First-principles data

DFT-r2SCAN predicts that MoWN₂ (P-6m2, hexagonal) (at 5 GPa) has a volume of 10.1 Å³/atom.